Calculated properties

Formula	Symmetry	Case	Functional	Remark	Result
ScInS2	R-3m	Sn on In's site	r2SCAN with HSE06 band edges	-	transition level above valence band (+1/-3) 0.55 eV; transition level below conduction band (+1/-3) 0.28 eV
zinc-blende GaAs	F-43m	Ga on As's site next to Sn on Ga's site	hybrid DFT (HSE06)	Ga_As–Sn_Ga(-1) can rearrange into a lower defect	binding energy (positive if they attract) (Fermi level at mid-gap) 1.07 eV; binding energy (positive if they attract) (Fermi level at the conduction band's bottom) 1.11 eV
Sr₅P₈	C2/m	hydrogen interstitial defect	hybrid DFT (HSE06)	-	transition level above valence band (+1/-1) 1.24 eV; transition level below conduction band (+1/-1) 0.63 eV
pyrochlore La2Hf2O7	Fd-3m	O vacancy, site 48f at 0.42 0.12 0.12	r2SCAN with HSE06 band edges	further charges may be stable	transition level above valence band (+2/+1) 3.69 eV; transition level below conduction band (+2/+1) 2.29 eV; transition level above valence band (+1/0) 4.41 eV; transition level below conduction band (+1/0) 1.58 eV
Cr₂AlC MAX phase	P6₃/mmc	dilute P impurity	DFT (r2SCAN)	it replaces Al	heat of solution at saturation 1.19 eV; change of volume -3.6 Å³ per solute atom
MgPt3O6	Cmmm	N on O's site, site 8p at 0.21 0.37 0	r2SCAN with HSE06 band edges	-	transition level above valence band (0/-1) 0.40 eV; transition level below conduction band (0/-1) 0.93 eV
corundum Al₂O₃	-	germanium hopping between interstitial positions, q=+4	hybrid DFT (HSE06)	this method missed its lab check	migration barrier (in all three dimensions) 3.42 eV
C₄H₆Ag₂Mo₄N₆O₁₃	P1̄	-	r2SCAN+rVV10	-	energy above hull 154 meV/atom; cohesive energy 5.04 eV/atom; density 3.95 g/cm³
LaPdGa₆	P4/mmm	(001)-oriented surface, terminated by half a plane of La, with Ga beneath	DFT (r2SCAN)	-	outer atoms move out from slab middle (La) -0.37 Å
La₂Ag₂O₂TeSe	P4mm	hydrogen interstitial defect, under the most favorable growth conditions for the defect	r2SCAN with HSE06 band edges	further charges may be stable	formation energy with Fermi level in mid gap 1.82 eV
Cd₂Ge₂As₃P	C2	substitutional carbon impurity at the arsenic site, crystallographic site 4c, frac. coords. [0.25, 0.26, 0.72]	DD-RSH-CAM	-	transition level above valence band (0/-1) 0.02 eV; transition level below conduction band (0/-1) 0.87 eV
RbCuCl3	C2/c	(110) surface, ending in RbCl over Rb	DFT (r2SCAN)	-	moment within spheres of topmost atoms (Cu) 0.58 μB